{"formula": "wurtzite ZnO with Be on 8.33% of the cation sites", "case": "(0001) film at +3% biaxial strain, one quasi-random Zn44Be4O48 cell", "xc": "GGA-PBEsol", "remark": "not checked against measurements", "lattice constant a [Å]": 3.277, "lattice constant c [Å]": 4.984}
{"formula": "the gas-phase dissociation BMe2Ph → BMe2 + Ph", "xc": "B2GP-PLYP-D3(BJ)//ωB97X-D3(BJ)", "remark": "not checked against measurements", "bond dissociation energy at 0 K [eV]": 4.98}
{"formula": "ZrSSe/ZrS2 heterobilayer (ZrSSe on top, ordered S-Zr-Se from the bottom) at the midpoint between the AbC AbC and AbC BcA stackings", "case": "sites lettered from the bottom, anions in capitals, strained to a common lattice", "xc": "optB86b-vdW", "remark": "not checked against measurements; sensitive to the choice of valence shells", "energy relative to AbC AbC stacking [meV per unit cell]": 26.68, "interlayer spacing between the facing atomic planes [Å]": 3.076}
{"formula": "otherwise clean Si0.5Ge0.5(001)-(2×1) coherently strained to Si (−2.0% strain)", "case": "reaction SiCl3* → SiCl2* + Cl* (decomposition of an adsorbed fragment; the group's Cl moves to a surface Si atom that is two bonds from its site, and its Si atom bonds to a surface Ge atom that is two bonds from its site) at the two atoms of one dimer (Si-SiCl3 and Si-Cl), 2.36 nm² cell", "xc": "HSE06-D3(BJ)//r2SCAN+rVV10", "remark": "not checked against measurements; a state with two lone dangling bonds may have a lower, spin-polarized form; one random arrangement of the alloy", "reaction energy [eV]": 0.03}
{"formula": "Ga-Zn-O in the amorphous phase (Ga:Zn at. ratio 1:5)", "case": "O atom (neighbours Ga at 1.83 Å (which has 3 O), Zn at 1.95 Å (4 O), Zn at 1.99 Å (4 O); 2.48 Å from the defect) at an O vacancy holding one H (charge 0; as H on metal; the missing O was bonded to 1 Ga and 2 Zn; nearest metals Zn at 1.8 Å, Zn at 2.1 Å, Zn at 2.7 Å, Ga at 2.7 Å and Zn at 2.8 Å)", "xc": "r²SCAN", "remark": "not checked against measurements; a learned potential made the glass; this form is never the stable one in HSE06", "isotropic ¹⁷O hyperfine coupling [MHz]": -83.0, "principal ¹⁷O hyperfine value (smallest in size) [MHz]": -60.0, "principal ¹⁷O hyperfine value (middle in size) [MHz]": -60.0, "principal ¹⁷O hyperfine value (largest in size) [MHz]": -128}
{"formula": "alpha-germanium", "case": "Ti in an interstitial position (Ti_i), at the measured lattice, charge +1, spin 3/2, about Td symmetry", "xc": "HSE06", "net spin on all the Ge atoms [electrons]": 1.11, "net spin on all the Ti atoms [electrons]": 1.89}
{"formula": "bare Co(0001)", "case": "N atom (bonded to 3 F, and to Co of the surface) of intact adsorbed NF3, coverage 1.19 per nm²", "xc": "r2SCAN+rVV10", "remark": "at best metastable, as a reacted form is lower", "bond length N-F [Å]": 1.40, "bond length N-Co (to the surface) [Å]": 2.00, "height above the adsorbate-free surface's top heavy atom [Å]": 2.2}
{"formula": "Al(111) (clean surface)", "case": "ordered monolayer of the thiol C7H8S (R-SH → RS* + ½ H2, R = benzyl), 4.15 molecules per nm², 2 per cell", "xc": "BEEF-vdW on rev-vdW-DF2 geometries", "remark": "this kind of calculation missed its lab check; such changes were mostly too negative; a thicker slab binds a little more weakly", "change in work function on coating [eV]": -0.69}